First-principles data

Ni3TaTi2Ge3 [Amm2, #38] was studied in DFT (LDA) (remark: doubtful: it includes the strain energy of another functional's geometry), where its formation enthalpy equals -0.64 eV/atom.
An atomically thin sheet of GeSb2Se2Te2 [R3m, #160] (layer count 1) was studied in PET-OMat-S (machine-learned potential) (remark: doubtful: it includes the strain energy of another functional's geometry), where its formation enthalpy equals -0.14 eV/atom.
Within DFT (LDA), AgTlTe [Pnma] (remark: doubtful: it includes the strain energy of another functional's geometry) is found to have a formation enthalpy of -0.09 eV/atom. Experimentally, it has a formation enthalpy of -63.6 kJ/mol (298 K, EMF).
Sb3Ga3P2As4 [Cm] was studied in DFT-PBE, where its formation enthalpy equals -0.08 eV/atom.
Ga5AlPAs2Sb3 [Pm, #6] was studied in DFT (LDA), where its formation enthalpy equals -0.23 eV/atom.
An atomically thin sheet of antimony(III) telluride [R-3m, #166] (layer count 1) was studied in PBE+D4+SOC (remark: doubtful: it includes the strain energy of another functional's geometry), where its formation enthalpy equals -0.03 eV/atom.
Mg6SbPAs2 [Fmm2, #42] was studied in r2SCAN+D3(BJ) (remark: doubtful: it includes the strain energy of another functional's geometry), where its formation enthalpy equals -0.65 eV/atom.
An atomically thin sheet of Pt2Hf2Se7S was studied in PET-MAD-S 1.6+D3(BJ) (machine-learned potential), where its formation enthalpy equals -0.90 eV/atom.
Within SevenNet-0 (machine-learned potential), GeSi3 [Cmcm, #63] is found to have a formation enthalpy of -0.01 eV/atom.
Within LAK, Hf5CPN3 [Cm, #8] (remark: doubtful: it includes the strain energy of another functional's geometry) is found to have a formation enthalpy of -1.40 eV/atom.
Within DFT-PBEsol, Cd6Ca2SiGe [P4mm, #99] is found to have a formation enthalpy of -0.18 eV/atom.
Within PET-OMat-S (machine-learned potential), Ga4In2AsN5 [Cm, #8] is found to have a formation enthalpy of -0.15 eV/atom.